Simulation summary

amorphous indium gallium oxide with an atomic In:Ga ratio of 1:1, O atom (bonded to 2 In and 1 Ga at 1.77 to 2.17 Å), defect-free, quenched sample 4 | r2SCAN with semicore states (remark: such values missed their lab check; a learned potential made the glass) | C_Q(¹⁷O) 4.73 MHz
am-InGaZnO₄, O atom (bonded to 2 In, 1 Ga and 1 Zn; 2.84 Å from the defect) at an O vacancy holding one H (charge -1; as H on metal; the missing O was bonded to 3 In and 1 Zn; nearest metals In at 2.1 Å, Zn at 2.3 Å, In at 2.5 Å, In at 2.8 Å and Ga at 3.0 Å) | HSE06 on r2SCAN geometries (remark: such values missed their lab check; a learned potential made the glass; it may ionize in a larger cell; metals trap two of the electrons, and in HSE06 such forms are almost never as stable as charge +1; includes a lasting rearrangement of the glass) | C_Q(¹⁷O) 2.18 MHz
amorphous indium gallium zinc oxide with an atomic ratio of In:Ga:Zn = 1:3:2, O atom (bonded to 1 In, 1 Ga and 2 Zn at 1.88 to 2.21 Å), defect-free, quenched sample 7 | r²SCAN (remark: such values missed their lab check; a learned potential made the glass) | C_Q(¹⁷O) -2.24 MHz | asymmetry parameter of the nuclear quadrupole interaction 0.60
amorphous In-Ga-Zn oxide (In:Ga:Zn = 2:1:2), O atom (bonded to 2 In and 1 Ga; 2.77 Å from the defect) at interstitial H (charge -1; as a hydroxyl; nearest metals In at 2.6 Å, In at 2.6 Å, Zn at 2.7 Å, Zn at 2.8 Å and Zn at 3.0 Å) | LAK on r2SCAN geometries (remark: such values missed their lab check; a learned potential made the glass; it may ionize in a larger cell; metals trap two of the electrons, and in HSE06 such forms are almost never as stable as charge +1; includes a lasting rearrangement of the glass) | C_Q(¹⁷O) 5.52 MHz
amorphous indium gallium zinc oxide with an atomic ratio of In:Ga:Zn = 1:3:6, O atom (bonded to 2 In and 2 Zn at 1.99 to 2.28 Å), defect-free, quenched sample 2 | HSE06 on r2SCAN geometries (remark: such values missed their lab check; a learned potential made the glass) | C_Q(¹⁷O) 1.68 MHz
amorphous indium gallium zinc oxide with an atomic ratio of In:Ga:Zn = 5:1:3, O atom (bonded to 2 In and 2 Zn; 3.23 Å from the defect) at interstitial H (charge -1; as a hydroxyl; nearest metals Zn at 2.4 Å, Zn at 2.5 Å, In at 2.5 Å, In at 2.9 Å and In at 3.3 Å) | r²SCAN (remark: such values missed their lab check; a learned potential made the glass; it may ionize in a larger cell; metals trap two of the electrons, and in HSE06 such forms are almost never as stable as charge +1; includes a lasting rearrangement of the glass) | C_Q(¹⁷O) -2.89 MHz | asymmetry parameter of the nuclear quadrupole interaction 0.67
amorphous In-Ga-Zn oxide (In:Ga:Zn = 5:1:6), O atom (bonded to 2 In and 2 Zn; 2.68 Å from the defect) at interstitial H (charge -1; as H on metal; nearest metals In at 2.1 Å, In at 2.2 Å, In at 2.2 Å, In at 2.9 Å and Zn at 2.9 Å) | HSE06 on r2SCAN geometries (remark: such values missed their lab check; a learned potential made the glass; usually not the lowest form at this charge) | C_Q(¹⁷O) 3.16 MHz
amorphous indium gallium zinc oxide with an atomic ratio of In:Ga:Zn = 3:2:1, O atom (bonded to 1 In, 1 Ga and 1 Zn at 1.81 to 2.13 Å), defect-free, quenched sample 2 | LAK on r2SCAN geometries (remark: such values missed their lab check; a learned potential made the glass) | C_Q(¹⁷O) -4.88 MHz